Simulation summary

Task: estimate the r2SCAN+rVV10 result for a freestanding (001)-oriented monoclinic ZrO2 (P21/c) thin film with a thickness of 6 cation layers (2×1 cell, bare, Nb–N codoped (1 Nb for Zr, 1 N for O) per 54 Å² cell, dopants in the outermost cation layer) (remark: this method missed its lab check).
Answer: segregation energy from the film center, negative if favorable -0.724 eV per Nb